DFT results

| Crystal | Space group | Method | Result |
|---|---|---|---|
| Be4FeTi | Cmmm, orthorhombic | r²SCAN | density 3.84 g/cm³; cohesive energy 4.23 eV/atom; states at Fermi level 0.37 per eV per atom |
| TaTiTe4 | P-3m1, trigonal | r2SCAN+rVV10 | volume 27 Å³/atom |